Calculated properties

| formula | symmetry | system | method | remark | result |
|---|---|---|---|---|---|
| first intermediate in the aqueous cleavage of the Si-O bond of Si(OSiH3)F2-OSiH3 (a cluster model of SiO2) by water | - | 6 further explicit waters, in pure water, associative path; at this point: adduct | ωB97M-V/SMD//B3LYP-D4 | - | Wiberg bond index of the Si–O bond to the leaving group 0.70; IAO-derived charge of the silicon center 1.96 e; IAO atomic charge on the departing O atom -1.02 e |
| non-crystalline Na2Si2O5 | - | reaction Na-O + H2 → Na-H + H-O of one molecule with one Na-O bond, at one 2.24 Å bond picked as typical, with the attacked Na bonded to 5 O, and the leaving O to 1 Si and 3 Na at angles of 86°, 116° and 120° to the bond | r²SCAN+rVV10 | a learned potential made the glass; other bonds change too; includes a lasting rearrangement of the glass | change in zero-point energy on forming the prereaction complex from the gas-phase molecule and the empty glass 0.09 eV |
| AuAl2 | Fm-3m, No. 225 | free-standing 0.69 nm thick (111) film, 6 atomic layers, both faces Al-terminated and cut 0.87 Å above the next Au layer | DFT-r2SCAN | - | optimized spacing between layers 1 and 2, counted from the top surface 0.685 Å; optimized spacing between layers 2 and 3, counted from the top surface 0.854 Å; optimized spacing between layers 3 and 4, counted from the top surface 1.771 Å |
| S substituting for Si at the coincidence interface of Si-terminated NiSi2(111) with O-terminated α-quartz SiO2(0001) | - | one solute atom per 0.88 nm², matched at 7:4 surface cells, rotated by 19.1°, SiO2 strained by 2.4% and 2.4% | RPBE | the same calculation in r2SCAN missed its lab check; an idealized interface, with no sites tried inside the SiO2; the partner has distorted; the conductor would break within itself first; the bare oxygen-rich face may have a lower form | Rice-Wang ΔW_sep per solute, solute retained on the cleaved NiSi2 surface (< 0 embrittling) -1.22 eV |
| thermal atomic layer deposition of Co on Co(0001) using bis(cyclopentadienyl)cobalt followed by CH3CH2OH | - | doses: 10 Pa for 2 s then 100 Pa for 10 s, with 5 s purges | a mean-field microkinetic model on RPBE//rev-vdW-DF2 (worse than guessing on published processes) | this model missed its lab check; the model has no sink for the precursor's carbon, so any that stays limits growth; saturation is unsure, as dense layers rebuild the surface; no growth of Co; that may be false, as this functional puts deposition too far uphill | net Co loading per cycle at T = 100 °C 0.00 atoms/nm²; net Co loading per cycle at T = 200 °C 0.00 atoms/nm²; net Co loading per cycle at T = 300 °C 0.00 atoms/nm²; net Co loading per cycle at T = 400 °C 0.00 atoms/nm² |
| Al(N(CH3)2)Cp* → Al(N(CH3)2)* + Cp* on Al/Ru-terminated RuAl(110) (* = adsorbed) | - | - | harmonic transition-state theory on optB88-vdW//rev-vdW-DF2 | the same calculation in rev-vdW-DF2 missed its lab check on barriers | log10 of the reverse rate constant in s⁻¹ at 300 °C, per site at unit coverages 8.7 |
| gaseous V(O)Me3 | - | name: trimethyloxovanadium | binary-encounter-Bethe (BEB) theory on G0W0 levels//ωB97X-D3(BJ) | not checked against measurements | total electron impact ionisation cross-section at 100 eV 15.0 Å²; total electron impact ionisation cross-section at 200 eV 12.1 Å²; total electron impact ionisation cross-section at 500 eV 7.27 Å²; total electron impact ionisation cross-section at 1000 eV 4.44 Å² |
| a single Zn adatom on bare α-Al2O3(0001) | - | - | r²SCAN+rVV10 | - | d(ad–O), shortest, most stable site 2.59 Å; vertical adatom height in the most favourable adsorption site, referenced to the clean surface's outermost atom 2.15 Å; Bader charge at the preferred adsorption site 0.04 e; absolute value of the Hirshfeld-projected spin moment on the adatom, most stable site 0.00 μ_B |
| amorphous In-Ga-Zn oxide (In:Ga:Zn = 1:4:1) | - | O atom (neighbours Ga at 1.80 Å (which has 4 O), Zn at 1.94 Å (4 O), In at 2.09 Å (5 O)), defect-free, quenched sample 5, 1 eV broadening, energy scale calibrated to ZnO's measured peak | r²SCAN with a full core hole | not checked against measurements; a learned potential made the glass | σ_peak (O K-edge absorption, 1st of 3 peaks) 1.00 Mb; O K-edge XANES peak height (absolute cross section, 2nd of 3 peaks) 0.73 Mb; absolute height of the 3rd of 3 oxygen K-edge absorption peaks 0.52 Mb |
| VN | P-6m2, No. 187 | vacancy-mediated migration of Ga, on N's site, paired with a vacancy of N | DFT-r2SCAN | not checked against measurements; a structure wasn't relaxed in its final electronic state; an upper bound; activation energies built on it missed their lab check | migration energy in the (001) plane 3.39 eV; upper bound on the migration barrier for three-dimensional diffusion 4.40 eV; highest saddle-point energy for solute jumps, relative to the most stable solute–vacancy pair 1.02 eV |
| AbA–BcB–CaC–BcB–CaC–AbA-stacked 6-layer WSe2 slab | - | sites lettered from the bottom, anions in capitals | optB86b-vdW | not checked against measurements | VBM energy with the top-side vacuum level set to zero -5.111 eV; conduction band edge Ec relative to the vacuum level on the upper side -4.053 eV |
| atomic Cl adsorbed on Si-terminated Mo3Si(110) precovered with 17.7 Mo per nm² | - | 1.35 nm² cell | rev-vdW-DF2 | - | Bader net charge Q_ads -0.61 e; work-function difference between the surface with and without the adsorbate 0.16 eV; highest unscaled harmonic adsorbate frequency ω_max 263 cm^-1 |
| β-Si3N4 | P63/m | Os on Si's site, charge -1, spin 1/2, about Cs symmetry, nucleus: Si with 4 N at 1.67 to 1.73 Å, 3.15 Å from the atom with the most spin | r²SCAN on HSE06 geometries | - | net unpaired spin inside the atomic Voronoi polyhedron 0.006 electrons |
| GaN(0001) with 75% of the surface Ga atoms terminated by NH2 and 25% by NH3, after adsorption of 1.9 HCl/nm² | - | 1.05 nm² cell | HSE06//r²SCAN+rVV10 | a rebuilt layer, which a real surface needn't reach; the polar slab has an unscreened field | change in the vacuum level from the unmodified surface, with potentials aligned deep in the slab 0.79 eV |
| cubic Y2O3 | Ia-3, No. 206 | Ge–H complex (Ge_Y–H_i), charge +2, C1 symmetry, local vibrational mode: the 2nd highest of 3 found about its light atoms, a bend or wag of H across its bond to O | DFT-r2SCAN | - | harmonic vibrational frequency 962 cm^-1; harmonic LVM frequency ω after D-for-H substitution at the defect 718 cm^-1; ω_harm (¹⁶O→¹⁸O, one O at 0.99 Å from defect H) 960 cm^-1 |
| H at an interstitial site in amorphous In-Ga-Zn oxide (In:Ga:Zn = 1:3:2 at. ratio) | - | 168-atom sample no. 3 | DD-PBE0 + transition-state theory with r²SCAN prefactors | a learned potential made the glass; the activation energy is too high, to judge by measurements | common logarithm of the defect's effective diffusion coefficient in cm² s⁻¹, 100 °C, EF = EC, trapping at charge -1 included -23.0 |